Simulation summary

We ran HSE06 + spin-orbit coupling on positive charge carriers (holes) in Bi3AsSe3 (P21/m) and found that its S at carrier concentration 1e+21 cm⁻³ and T = 300 K is 43 μV/K.